Calculated properties

compound & symmetry & case & theory & remark & result \\
\hline
InNiRhMg & F$\bar{4}$3m & - & DFT (r2SCAN) & - & volume 15.0 Å³/atom \\
V$_2$TiC$_2$(010) slab & Immm & 6.0 Å thin film & DFT (r2SCAN) & - & average DOS within approximately ±0.2 eV of the Fermi level 0.667 states/eV per atom \\
BiSnCsBr$_6$ & P$\bar{3}$1c & - & PET-OMAD-S+D3(BJ) (machine-learned potential) & doubtful: it relaxed to a cell whose proportions differ from the given one's by over 8% & formation enthalpy -1.22 eV/atom \\
Th4PNAs2O2 & Pm & - & hybrid DFT (HSE06) & doubtful: it includes the strain energy of another functional's geometry & ΔH$_{mix}$ relative to Th$_2$NAsO (P2/m) and Th$_2$PAsO (P2/m) 68.03 meV per atom \\
Fe$_2$HoB$_2$ & I4/mmm & - & PBEsol+SOC & - & magnetic moment per atom 0.98 μB/atom \\
Hf4SnSe9Te & Cm & neutral Se vacancy (site 9 of 9), 30-atom cell, from the pure elements & r2SCAN+D3(BJ) & - & formation enthalpy 3.38 eV \\
BiAgSr(110) slab & F$\bar{4}$3m & 12.5 Å thin film & DFT (PBEsol) & - & EA 3.49 eV \\
SnSi$_6$C$_4$Ge$_3$ & P1 & substitutional B on the Si site ($\mathrm{B_{Si}}$) (site 1 of 6), 1 of 18 replaced & DFT (LDA) & doubtful: it includes the strain energy of another functional's geometry & energy of substitution 1.45 eV \\